First-principles data

crystal & symmetry & theory & calculated lowest direct band-gap energy E_dir [eV] \\
\hline
KAsF6 & R-3m & DFT-PBEsol & 5.233 \\